We ran PBE+D3 on Sn5SiC6 (space group P31m, No. 157) and found that its me* is 0.17 m₀. When a neutral B vacancy in Mg3B2O6 (space group Pnnm) (44-atom cell) is calculated with DFT (PBEsol) (remark: doubtful), the maximum local spin moment is 0.778 μB. We ran r2SCAN meta-GGA on a (0001) film of Ti (about 12 Å thick, with Ta for the outermost Ti) and found that its DOS near EF (about ±0.2 eV) is 1.501 states/eV per atom. We ran EAM (force field) on Al3Co (space group Pm-3m, No. 221) and found that its mean atomic volume is 15.2 Å³/atom. We ran PBE+D3 on orthorhombic magnesium silicon nitride (100) (13.2 Å thin film) and found that its E_vac − E_VBM is 4.59 eV. We ran DFT (PBE) on the (11-20) surface of In2Bi (space group P63/mmc) (8.3 Å film) and found that its mean nearest-neighbour (NN) spacing is 3.187 Å, its vertical distance between the film's topmost and bottommost nuclei is 5.501 Å and its minimum interatomic distance is 3.018 Å. When tungsten-site antimony in ordered W0.5Mo0.5Se2 (space group P-6m2, No. 187) (site fraction 1/4) is calculated with DFT (PBE), the total magnetization of the cell is 1 μB and the maximum local spin moment is 0.187 μB. When a two-dimensional structure of ordered AlTe0.5Se0.5 is calculated with DFT (PBEsol) (remark: doubtful), the E_vac − E_VBM is 5.20 eV.